Computed values

Q: What does r²SCAN+rVV10, calibrated give for trigonal GeSbAsO6 [P312, #149]?
A: The ¹²¹Sb isomer shift is -12.36 mm/s.